With the relaxation of a second structure type (r²SCAN), we obtain for wurtzite CuI (P6₃mc, No. 186) a change in DFT band gap on transformation to the rock-salt structure of -1.72 eV and a ΔV/V for the transformation to the NaCl-type structure of -14.7 %.